Simulation summary

Calculations on LuBiO<sub>4</sub> in P2<sub>1</sub>/c with DFT-PBEsol (remark: doubtful) yield a hole conductivity effective mass (directional harmonic mean) of 3.783 mₑ. Calculations on the Pb<sub>2</sub>SnSSe<sub>2</sub>(100) surface in Imm2 (4.2 Å film) with N12 yield an E<sub>vac</sub> − E<sub>CBM</sub> of 2.95 eV. With DFT-PBEsol, we obtain for a Mn dopant on a Fe site in CrFe<sub>2</sub>Ni<sub>9</sub> in P4/mmm (1 in 8) a DOS within ~0.4 eV of E<sub>F</sub> of 1.016 states/eV per atom, a near-E<sub>F</sub> spin polarization of -5.35 %, a net μ<sub>spin</sub> per cell of 46.22 μ_B and a maximum site-projected spin moment of 3.277 μ_B. Calculations on Ti<sub>2</sub>CrGa<sub>2</sub> in P4/mbm with TM yield a DOS within ~0.4 eV of E<sub>F</sub> of 0.756 states/eV per atom, a near-E<sub>F</sub> spin polarization of -42.03 % and a maximum site-projected spin moment of 2.172 μ_B.